First-principles data

## CuFeF6 (space group Pn-3)
r2SCAN+U results
max. atomic moment: 3.99 μB
Js: 0.35 T
energy advantage of parallel spin alignment over the best alternative arrangement: 77 meV per magnetic atom

## LiCu3S2 (space group P21, #4)
r2SCAN meta-GGA results
ρ: 4.11 g/cm3
ΔE vs. competing phases: 57 meV atom⁻¹
E_coh: 3.68 eV per atom

## BaMg2As2 (space group Pnma, #62)
r2SCAN meta-GGA results
volume per atom: 26 Å³ per atom

## strontium difluoride (SrF2) (space group Pnma, #62)
DD-RSH-CAM with spin-orbit coupling results
calculated lowest direct band-to-band transition energy minus band gap in DD-RSH-CAM: 0.00 eV